First-principles data

TASK on r2SCAN geometries run on tin-doped In2O3 (Ia-3) containing 4.8×10²⁰ cm⁻³ of substitutional Sn_In (1.56% of that sublattice), periodically repeated neutral dopants, site with 6 O neighbors and point symmetry -3, r2SCAN lattice constants of the pristine host, no SOC (remark: not checked against measurements; another form is close in energy, and other methods may prefer it) finished: Fermi velocity relative to that of the undoped band, corrected for supercell zone folding = 1, fraction of spectral weight remaining in the unfolded band at the Fermi surface (FS) = 98 %, Sn contribution to the band at the Fermi level = 1.8 %, replaced-atom character of the undoped band at the Fermi surface = 0.9 %
DFT (r2SCAN) run on Ge, defect pair of a substitutional C atom and a H interstitial (C(Ge)–H(i)), at the measured lattice, charge -1, C3v symmetry, atom: the defect's C, with 1 H and 3 Ge as neighbours finished: highest single-atom vibrational wavenumber with all other atoms frozen = 870 cm⁻¹, middle principal Einstein frequency of the atom with the rest of the lattice held fixed = 581 cm⁻¹, lowest principal Einstein frequency of the atom with the rest of the lattice held fixed = 581 cm⁻¹